Calculations on HfCl4 adsorbed on a full inhibitor layer of trimethoxy(propyl)silane (bound by Si(nPr)(OMe)3 → SiC6H15O3* + ½ H2; 1.9 per nm²) on bare Ru(0001) (1.57 nm² cell) with optB88-vdW//r2SCAN+rVV10 (remark: not checked against measurements) yield an energy of molecular adsorption, with negative values meaning bound of -1.04 eV.

With rev-vdW-DF2//r2SCAN+rVV10, we obtain for bis(acetylacetonato)dioxomolybdenum adsorbed on a full inhibitor layer of acetic acid (bound by AcOH + NH2* → C2H3O2* + NH3; 4.3 per nm²), less one molecule per cell, on amorphous Si3N4 with 4.3×10¹⁴ cm⁻² NH2 and 4.3×10¹⁴ cm⁻² NH (cell footprint 1.16 nm²) (remark: not checked against measurements; crowded by its periodic images; one patch of a glass that a learned potential made; the slab has a lower form) an energy of molecular adsorption, with negative values meaning bound of -0.89 eV.

Calculations on (dimethylamino)trimethylsilane adsorbed on NH2-terminated α-cristobalite SiO2(101) (4.9 NH2/nm²) (cell footprint 1.63 nm²) with ωB97M-V//r2SCAN+rVV10 (remark: not checked against measurements; the slab has a lower form; the surface is metastable, as it has a lower form) yield an energy of molecular adsorption, with negative values meaning bound of -0.68 eV.

Calculations on HfCl4 adsorbed on a full inhibitor layer of butylamine (bound by BuNH2 → C4H10N* + ½ H2; 6.1 per nm²) on clean copper (111) surface (cell footprint 1.48 nm²) with r2SCAN+rVV10 (remark: not checked against measurements) yield an energy of molecular adsorption, with negative values meaning bound of -0.30 eV.

Calculations on methoxo(methyl)bis(methylcyclopentadienyl)hafnium adsorbed on a full inhibitor layer of butylphosphonic acid (bound by BuPO3H2 + OH* → PC4H10O3* + H2O; 3.3 per nm²) on a-HfO2 (6.7 OH/nm²) (cell footprint 1.19 nm²) with optB88-vdW//r2SCAN+rVV10 (remark: not checked against measurements; one patch of a glass that a learned potential made) yield an energy of molecular adsorption, with negative values meaning bound of -1.18 eV.

With rev-vdW-DF2//r2SCAN+rVV10, we obtain for H2 adsorbed on Si(100)-(2×1) with H-Si-Si-H surface dimers (one H per dimer atom) (cell footprint 1.18 nm²) (remark: not checked against measurements) an energy of molecular adsorption, with negative values meaning bound of -0.05 eV.

Calculations on bis(tert-butylimido)bis(dimethylamido)molybdenum adsorbed on a full inhibitor layer of butylphosphonic acid (bound by BuPO3H2 + OH* → PC4H10O3* + H2O; 5.4 per nm²) on a-Al2O3 (7.2 OH/nm²) (cell footprint 1.11 nm²) with ωB97M-V//r2SCAN+rVV10 (remark: not checked against measurements; crowded by its periodic images; one patch of a glass that a learned potential made; the reference layer relaxed to a lower form; the slab has a lower form) yield an energy of molecular adsorption, with negative values meaning bound of -0.91 eV.

Calculations on H2O adsorbed on a full inhibitor layer of bis(dimethylamino)dimethylsilane (bound by SiMe2(NMe2)2 → SiC4H12N* + C2H6N*; 1.3 per nm²) on bare W(110) (1.48 nm² cell) with optB88-vdW//r2SCAN+rVV10 (remark: r2SCAN+rVV10 missed its lab check on layers' densities and losses) yield an energy of molecular adsorption, with negative values meaning bound of -0.20 eV.